Tl3PO4 (space group P63)
functional: DFT (r2SCAN)
shear modulus: 11.0 GPa
Young's modulus: 26.1 GPa
Poisson ratio: 0.19
density: 7.34 g/cm³
hydrostatic bulk modulus: 12.6 GPa
universal anisotropy index: 1.0

Ba2MgSn7 (space group P-4m2)
functional: DFT (r2SCAN)
states at the Fermi level per eV per atom of its element (Ba 5d): 0.44
states at the Fermi level per eV per atom of its element (Sn 5s): 0.090
states at the Fermi level per eV per atom of its element (Sn 5p): 0.28